[PBEsol (partly with r²SCAN force constants) + T-matrix and Boltzmann transport] zinc blende GeSi, Mg substitutional on Si (Mg_Si), ordered model, neutral, 2 unpaired electrons, 1e20 defects/cm³ (remark: the same calculation in r2SCAN missed its lab check; leaves out scattering by the defect's spin or reorientation; the change in the bonds probably reaches beyond the atoms calculated; rough, as its electronic state depends on the k-points; the real, disordered material conducts heat much less well): κL (300 K, defect mass perturbation only) = 108 W m-1 K-1, κL (300 K, defect IFC perturbation only) = 36.6 W m-1 K-1
[optB88-vdW on rev-vdW-DF2 geometries] W(110) (clean surface), ordered monolayer of the carboxylic acid C7H5F9O2 (R-COOH → RCOO* + ½ H2, R = 1H,1H,2H,2H-perfluorohexyl), 2.83 molecules per nm², 1 per cell (remark: not checked against measurements; a carboxylate has bent over, and binds through its carbon too): grafting energy per molecule from the vapour onto the ungrafted surface (favourable when negative) = -2.82 eV
[LAK on r²SCAN geometries] a-In-Zn-O (cation ratio In:Zn = 2:1), In atom (bonded to 6 O; 3.80 Å from the defect) (the lower in coupling of 2 such) at an O vacancy holding one H (charge +1; as H on metal; the missing O was bonded to 3 In; nearest metals In at 2.0 Å, In at 2.3 Å, In at 3.4 Å, In at 3.6 Å and In at 3.8 Å) (remark: such values missed their lab check, which had only other elements; a learned potential made the glass): ¹¹⁵In quadrupolar coupling constant C_Q = -120 MHz
[r²SCAN+rVV10] otherwise H-covered 4H-SiC(000-1), reaction PH3(g) → PH2* + H* (dissociative adsorption) at two neighbouring top atoms (bare C and bare C), 0.98 nm² cell: net Bader charge of the reacting P atom at the saddle point = 2.24 e, net Bader charge of the reacting H atom at the saddle point = -0.10 e
[ωB97X-D3(BJ)] TaH2F3 + H2 → TaH3F2 + HF (gas-phase protonolysis): ΔS of reaction at 1 bar and 298 K = 24.1 J/(mol K), ΔZPE of reaction = 9.2 kJ/mol
[LAK on r²SCAN geometries] a-In-Zn-O (cation ratio In:Zn = 1:3), H atom (neighbours Zn at 1.88 Å (which has 4 O), Zn at 1.90 Å (3 O), Zn at 1.97 Å (4 O); nearest O at 2.92 and 2.95 Å) at an O vacancy holding one H (charge +1; as H on metal; the missing O was bonded to 4 Zn; nearest metals Zn at 1.9 Å, Zn at 2.0 Å, Zn at 2.0 Å, Zn at 3.0 Å and Zn at 3.5 Å) (remark: such values missed their lab check, which had only other elements; a learned potential made the glass): C_Q(²H) = -0.029 MHz, quadrupolar asymmetry parameter ηQ = 0.66
[r²SCAN+rVV10] antipolar orthorhombic (Pbca) HfO2 with Y on 6.25% of the cation sites and compensating vacancies on 1.56% of the O sites, clamped to the polar phase's (111) plane at 0% biaxial strain, in its own lowest orientation, one quasi-random Hf30Y2O63 cell (remark: not checked against measurements): energy relative to the polar o-phase (Pca2_1) film = -14.4 meV per formula unit
[ωB97M-V with measured sublimation enthalpies and rev-vdW-DF2's formation energy of the solid] reaction Sc(N(CH3)2)3(g) + 3 SiH2I2(g) → ScSi(s) + 2 SiHI3(g) + 3 CH3NCH2(g) + 7/2 H2(g) (remark: this method missed its lab check): ΔH_rxn(298 K) = 2.10 eV